First-principles data

monoclinic PtPdTa10 [C2/m, monoclinic] by rev-vdW-DF2 (remark: doubtful: it includes the strain energy of another functional's geometry) -> energy of mixing from Ta5Pd and Ta5Pt in the Cmmm structure -1.529 meV/atom